- α-cristobalite SiO2(101) with a single-silanol surface concentration of 4.9 × 10¹⁴ cm⁻², reaction O-W(NtBu)2(NMe2)* + H2 → O-WH(NtBu)2* + HNMe2 (co-reactant's ligand exchange; following O-H* + W(NtBu)2(NMe2)2 → O-W(NtBu)2(NMe2)* + HNMe2; the grafted W is bonded to one O of the surface), 1.63 nm² cell: HSE06-D3(BJ)//r²SCAN+rVV10 theoretical gap of the thin slab with its surface states (before the step) 5.08 eV, highest occupied level of the slab (before the step, relative to vacuum) -6.15 eV, lowest unoccupied level of the slab (before the step, relative to vacuum) -1.07 eV, theoretical gap of the thin slab with its surface states (at the transition state) 4.19 eV, theoretical gap of the thin slab with its surface states (after the step, with any gaseous product gone) 4.72 eV, highest occupied level of the slab (after the step, with any gaseous product gone, relative to vacuum) -6.88 eV